| Formula | System | Method | Remark | Result |
|---|---|---|---|---|
| In_4 cluster on graphene | minimum-energy surface-parallel geometry | r2SCAN+rVV10 | - | d_min(In-In) in the cluster 3.00 Å; shortest distance to a surface C atom 3.09 Å; Q_Bader of the cluster 0.53 e; total Hirshfeld spin moment of the cluster 0.4 μ_B; adhesion energy relative to the free cluster frozen in its supported geometry (positive = bound) 0.77 eV |
| a 5-atom In cluster on bare tetragonal W2N(001), of the β-Mo2N type | lowest flat-lying form | DFT (PBEsol) | the surface is metastable, as it has a lower form | d_min(In-In) in the cluster 3.10 Å; shortest distance to a surface N atom 2.72 Å; Q_Bader of the cluster 0.08 e; total Hirshfeld spin moment of the cluster 0.0 μ_B; adhesion energy relative to the free cluster frozen in its supported geometry (positive = bound) 11.18 eV |
| In3 cluster on Cu(111) | minimum-energy surface-parallel geometry | r2SCAN+rVV10 | - | d_min(In-In) in the cluster 3.00 Å; shortest distance to a surface Cu atom 2.62 Å; Q_Bader of the cluster 0.80 e; total Hirshfeld spin moment of the cluster 0.0 μ_B; adhesion energy relative to the free cluster frozen in its supported geometry (positive = bound) 6.04 eV |
| a 5-atom In cluster on Ru(0001) | lowest flat-lying form | r2SCAN+rVV10 | - | d_min(In-In) in the cluster 2.98 Å; shortest distance to a surface Ru atom 2.71 Å; Q_Bader of the cluster 1.24 e; total Hirshfeld spin moment of the cluster 0.0 μ_B; adhesion energy relative to the free cluster frozen in its supported geometry (positive = bound) 11.93 eV |
| a 3-atom In cluster on α-cristobalite SiO2(101) with 4.9 F per nm² | lowest heaped or upright form | r2SCAN+rVV10 | - | d_min(In-In) in the cluster 2.90 Å; shortest distance to a surface O atom 3.49 Å; Q_Bader of the cluster 0.13 e; total Hirshfeld spin moment of the cluster 2.9 μ_B; adhesion energy relative to the free cluster frozen in its supported geometry (positive = bound) 0.39 eV |
| a 6-atom In cluster on hydroxylated α-Al2O3(0001), with 15.3 bridging OH per nm² | lowest heaped or upright form | r2SCAN+rVV10 | - | d_min(In-In) in the cluster 2.79 Å; shortest distance to a surface O atom 2.44 Å; Q_Bader of the cluster 0.15 e; total Hirshfeld spin moment of the cluster 0.0 μ_B; adhesion energy relative to the free cluster frozen in its supported geometry (positive = bound) 1.58 eV |
| In ad-cluster of 6 atoms on a freestanding MoS2 sheet one layer thick, lacking one in 16 of its top S atoms | energetically best mounded or standing shape | r2SCAN+rVV10 | - | d_min(In-In) in the cluster 2.90 Å; shortest distance to a surface S atom 2.72 Å; Q_Bader of the cluster 1.36 e; total Hirshfeld spin moment of the cluster 0.0 μ_B; adhesion energy relative to the free cluster frozen in its supported geometry (positive = bound) 4.90 eV |
| 4-atom In cluster on the bare GaN(10-10) surface | energetically best mounded or standing shape | r2SCAN+rVV10 | - | d_min(In-In) in the cluster 2.95 Å; shortest distance to a surface N atom 2.30 Å; Q_Bader of the cluster 1.07 e; total Hirshfeld spin moment of the cluster 0.0 μ_B; adhesion energy relative to the free cluster frozen in its supported geometry (positive = bound) 4.85 eV |